| Formula | Case | Functional | Remark | Result |
|---|---|---|---|---|
| amorphous In-Ga-Zn oxide (In:Ga:Zn = 1:3:2) | O atom (bonded to 2 Ga and 1 Zn at 1.85 to 2.05 Å), defect-free, quenched sample 3 | r2SCAN with semicore states | such values missed their lab check; a learned potential made the glass | C_Q (e²qQ/h) of ¹⁷O 3.81 MHz |
| In-Ga-Zn oxide (amorphous, 5:1:6 metal atomic ratio) | O atom (bonded to 4 Zn; 2.66 Å from the defect) at an O vacancy holding one H (charge +1; as H on metal; the missing O was bonded to 1 In, 1 Ga and 2 Zn; nearest metals Ga at 1.8 Å, Zn at 2.0 Å, In at 2.1 Å, Zn at 2.7 Å and Zn at 3.0 Å) | r2SCAN meta-GGA | such values missed their lab check; a learned potential made the glass | C_Q (e²qQ/h) of ¹⁷O -2.08 MHz; η_Q 0.72 |
| amorphous InGaZnO4 | O atom (bonded to 2 In, 1 Ga and 1 Zn; 3.35 Å from the defect) at an O vacancy (charge 0; the missing O was bonded to 3 In and 1 Ga; nearest metals In at 1.5 Å, In at 2.1 Å, Ga at 2.5 Å, In at 2.8 Å and Ga at 3.5 Å) | HSE06 on r2SCAN geometries | such values missed their lab check; a learned potential made the glass | C_Q (e²qQ/h) of ¹⁷O -2.19 MHz |
| In-Ga-Zn oxide (amorphous, 1:3:6 metal atomic ratio) | O atom (bonded to 1 In, 1 Ga and 1 Zn; 3.93 Å from the defect) at an O vacancy holding one H (charge +1; as H on metal; the missing O was bonded to 1 Ga and 2 Zn; nearest metals Ga at 1.8 Å, Zn at 1.9 Å, Zn at 2.3 Å, Zn at 2.6 Å and Ga at 3.3 Å) | r2SCAN meta-GGA | such values missed their lab check; a learned potential made the glass | C_Q (e²qQ/h) of ¹⁷O 5.33 MHz; η_Q 0.46 |
| In-Ga-Zn oxide (amorphous, 4:1:1 metal atomic ratio) | O atom (bonded to 2 In and 1 Ga; 2.73 Å from the defect) at an O vacancy holding one H (charge -1; as H on metal; the missing O was bonded to 2 In and 1 Ga; nearest metals In at 1.7 Å, In at 1.8 Å, In at 2.1 Å, In at 3.0 Å and In at 3.6 Å) | r2SCAN meta-GGA | such values missed their lab check; a learned potential made the glass; it may ionize in a larger cell; metals trap two of the electrons, and in HSE06 such forms are almost never as stable as charge +1 | C_Q (e²qQ/h) of ¹⁷O -3.58 MHz; η_Q 0.87 |
| In-Ga-Zn oxide (amorphous, 2:1:2 metal atomic ratio) | O atom (bonded to 1 In and 2 Zn; 3.13 Å from the defect) at interstitial H (charge +1; as a hydroxyl; nearest metals In at 2.5 Å, Zn at 2.7 Å, In at 2.8 Å, Ga at 2.9 Å and In at 3.1 Å) | LAK on r2SCAN geometries | such values missed their lab check; a learned potential made the glass | C_Q (e²qQ/h) of ¹⁷O 3.81 MHz |
| amorphous In-Zn oxide (In:Zn = 5:1) | O atom (bonded to 3 In; 3.65 Å from the defect) at interstitial H (charge -1; as a hydroxyl; nearest metals In at 2.6 Å, In at 2.7 Å, In at 2.8 Å, In at 2.9 Å and In at 2.9 Å) | LAK on r2SCAN geometries | such values missed their lab check; a learned potential made the glass; it may ionize in a larger cell; metals trap two of the electrons, and in HSE06 such forms are almost never as stable as charge +1; includes a lasting rearrangement of the glass | C_Q (e²qQ/h) of ¹⁷O 5.64 MHz |
| In-Ga-Zn oxide (amorphous, 4:2:3 metal atomic ratio) | O atom (bonded to 2 In, 1 Ga and 1 Zn; 3.17 Å from the defect) at an O vacancy (charge 0; the missing O was bonded to 1 In, 1 Ga and 2 Zn; nearest metals Ga at 1.7 Å, Zn at 1.9 Å, Zn at 2.0 Å, In at 2.9 Å and Ga at 3.2 Å) | r2SCAN meta-GGA | such values missed their lab check; a learned potential made the glass | C_Q (e²qQ/h) of ¹⁷O -4.13 MHz; η_Q 0.42 |
| In-Ga-Zn oxide (amorphous, 2:1:1 metal atomic ratio) | O atom (bonded to 3 In and 1 Zn; to 3 In without the defect; 3.76 Å from the defect) at an O vacancy (charge +2; the missing O was bonded to 2 In and 1 Ga; nearest metals In at 2.3 Å, Ga at 2.4 Å, In at 2.4 Å, In at 2.7 Å and Ga at 3.5 Å) | r2SCAN meta-GGA | such values missed their lab check; a learned potential made the glass; includes a lasting rearrangement of the glass | C_Q (e²qQ/h) of ¹⁷O -1.03 MHz; η_Q 0.56 |
| amorphous In-Ga-Zn oxide (In:Ga:Zn = 5:1:3) | O atom (bonded to 2 In and 2 Zn; 3.01 Å from the defect) at interstitial H (charge +1; as a hydroxyl; nearest metals Zn at 2.2 Å, Ga at 2.4 Å, In at 2.5 Å, In at 2.8 Å and In at 2.9 Å) | HSE06 on r2SCAN geometries | such values missed their lab check; a learned potential made the glass | C_Q (e²qQ/h) of ¹⁷O 2.48 MHz |
| amorphous In-Ga mixed oxide with a molar In-to-Ga ratio of 3:1 | O atom (bonded to 4 In at 2.10 to 2.26 Å), sample 3, generated by quenching, no defect introduced | r2SCAN with semicore states | such values missed their lab check; a learned potential made the glass | C_Q (e²qQ/h) of ¹⁷O -1.57 MHz |
| amorphous Ga-Zn mixed oxide with a molar Ga-to-Zn ratio of 1:1 | O atom (bonded to 1 Ga and 3 Zn; 2.78 Å from the defect) at an O vacancy holding two H (charge +2; as one H on metal and a hydroxyl; the missing O was bonded to 2 Ga and 1 Zn; nearest metals Ga at 1.7 Å, Ga at 2.1 Å, Zn at 2.2 Å, Zn at 3.3 Å and Zn at 3.5 Å) | LAK on r2SCAN geometries | such values missed their lab check; a learned potential made the glass | C_Q (e²qQ/h) of ¹⁷O -2.33 MHz |
| In-Ga-Zn oxide (amorphous, 2:3:1 metal atomic ratio) | O atom (bonded to 2 In and 1 Ga; to 3 In and 1 Ga without the defect; 2.32 Å from the defect) at an O vacancy holding two H (charge 0; as two H on metals; the missing O was bonded to 1 In and 2 Ga; nearest metals Ga at 1.8 Å, In at 2.1 Å, Ga at 2.5 Å, Zn at 3.3 Å and Ga at 3.4 Å) | HSE06 on r2SCAN geometries | such values missed their lab check; a learned potential made the glass | C_Q (e²qQ/h) of ¹⁷O -4.32 MHz |
| amorphous Ga2O3 | O atom (bonded to 3 Ga at 1.86 to 2.09 Å), defect-free, quenched sample 1 | r2SCAN meta-GGA | such values missed their lab check; a learned potential made the glass; the sign means little, as η is near 1 | C_Q (e²qQ/h) of ¹⁷O -4.81 MHz; η_Q 0.92 |
| amorphous Ga-Zn mixed oxide with a molar Ga-to-Zn ratio of 5:1 | O atom (bonded to 2 Ga and 1 Zn at 1.85 to 2.08 Å), sample 2, generated by quenching, no defect introduced | r2SCAN with semicore states | such values missed their lab check; a learned potential made the glass | C_Q (e²qQ/h) of ¹⁷O 5.59 MHz |
| amorphous In-Zn mixed oxide with a molar In-to-Zn ratio of 1:3 | O atom (bonded to 2 In and 2 Zn; 3.62 Å from the defect) at interstitial H (charge -1; as a hydroxyl; nearest metals Zn at 2.4 Å, In at 2.5 Å, Zn at 2.6 Å, In at 2.6 Å and Zn at 2.8 Å) | HSE06 on r2SCAN geometries | such values missed their lab check; a learned potential made the glass; metals trap two of the electrons, and in HSE06 such forms are almost never as stable as charge +1; includes a lasting rearrangement of the glass | C_Q (e²qQ/h) of ¹⁷O 1.34 MHz |